Simulation summary

| formula | space group | system | method | result |
|---|---|---|---|---|
| Al12Si (310) surface | Im-3 | top layer Al, then 2 Al, Al and 2 Al | r2SCAN | tensile surface stress averaged over directions 1.3 N/m |
| Cu2In2O5 (100) surface | Pna21 | top layer half a plane of O, then Cu, In, half a plane of O, O, 2 O, In, Cu, Cu, In, 2 O, O, 2 O, In, Cu, Cu, In, 2 O and O | r2SCAN | outer atoms move out from slab middle (O) -0.08 Å |